* ordered AlP0.5As0.5 (#115), -1% (110) biaxial strain: PBEsol on HSE06 bands + spin-orbit coupling direction-averaged μ_e at 300 K 554.4 cm2/V·s, average in-plane electron mobility at 300 K (strain plane) 478.9 cm2/V·s, out-of-plane electron mobility at 300 K under in-plane strain 705.3 cm2/V·s, isotropically averaged hole mobility (T = 300 K) 183.7 cm2/V·s, average hole mobility in the strained plane at 300 K 191.2 cm2/V·s, hole mobility μ_⊥ at 300 K (perpendicular to the strain plane) 168.7 cm2/V·s
* MoCu3 (#194), at the lattice parameters of MoIr3: HSE06 calculated energy band gap 0.00 eV
* LiNbO3-type ZnTiO3 (R3c), +1.6% uniaxial strain along [1-100]: PBEsol low-frequency dielectric constant 38.5 [observed: unstrained ZnTiO3 (R-3): static permittivity = 21 (ceramic, microwave frequency)]
* PtCu (#194): MACE-MPA-0 (machine-learned potential) highest phonon frequency at q = 0 for the cell used in the calculation 218.6 cm-1
* MoCo (Pmma): r2SCAN (remark: without LO-TO splitting) ω_max(Γ) 257 cm-1
* Nb2PdSi2 (#71), under uniaxial strain of -1.5% in the [100] direction: HSE12s calculated energy band gap 0.00 eV
* MnCo5Pd2 (#139): PBEsol volume per atom 11.9 Å^3/atom
* chalcopyrite BeGeN2: HSE06 CBM effective mass 0.36 m_e